bcc Fe, substitutional hafnium (Hf(Fe)), 3.12% Hf-doped; DFT-PBE; density of states within about 0.4 eV of the Fermi level: 0.910 states/eV per atom; spin polarisation near the Fermi level: 21.97 %; net spin moment of the cell: 67.23 μB; largest spin moment on one atom: 2.330 μB
C15 ZrZn2 (space group Fd-3m); DFT (LDA) (remark: doubtful); density of states within about 0.4 eV of the Fermi level: 0.973 states/eV per atom